Simulation summary

N8 Re1 Sc6 in Fm-3m was studied in DFT (r2SCAN), where its volumetric mass density equals 5.37 g/cm3, its energy above the lowest-energy combination of other phases equals 83 meV atom⁻¹, its cohesive energy (E<sub>coh</sub>) equals 6.34 eV/atom and its density of states at the Fermi level equals 0.24 per eV per atom.

Within DFT (PBEsol), Cs2 Cu4 P5 Rh2 in I4/mmm is found to have a formation energy of -0.42 eV/atom.